DFT results

crystal	space group	case	theory	result
CdMgTe₂	P3m1	neutral Te vacancy (next to 3 Cd and 1 Mg), supercell size: 36 atoms	DFT-PBEsol	mean outward displacement of first-shell atoms from the defect site -0.167 Å; largest displacement magnitude among host-lattice atoms 1.423 Å
Zr₂NbCN₂	Imm2	-	DFT-PBEsol	average DOS within approximately ±0.2 eV of the Fermi level 0.329 states/eV per atom
SiGeO4	C2221	-	DFT-r2SCAN	Voigt–Reuss–Hill shear modulus 32.72 GPa; VRH-averaged elastic modulus E 62.71 GPa; SiO₂–GeO₂ mixing energy (P41212 endmembers as reference) 11.68 meV/atom
TaNbN2	P-6m2	-	DFT-PBE	E_form -1.2 eV per atom
GdYGe₂(010) surface	Amm2	thickness t = 4.3 Å	DFT-r2SCAN	work function Φ 3.6 eV
Nb₄Zn₃Al₆Si₃	Pmm2	-	DFT-PBE	volume 15 A^3/atom
MgCd2SeTe2	P3m1	(11-20) surface, 6.7 Å film	PBEsol+D3	electron affinity χ 3.7 eV
TaB	-	(001) film, thickness t ≈ 8 Å	BLYP	average DOS within approximately ±0.2 eV of the Fermi level 0.256 states/eV per atom